Computed values

At the r2SCAN on HSE06 geometries level, a defect pair of Ti incorporated on the Hf sublattice and C incorporated on the O sublattice in m-HfO2 (charge -1, spin 1/2, on the O site with 4 Hf at a mean 2.20 Å, about C1 symmetry, nucleus: O with 3 Hf at 2.09 to 2.22 Å and 1 Ti at 2.36 Å, 2.64 Å from the atom with the most spin) (remark: this charge is never the stable one) shows an eQV_zz/h at the ¹⁷O nucleus of -1.14 MHz and a site spin magnetisation (Voronoi-cell integration) of 0.027 electrons.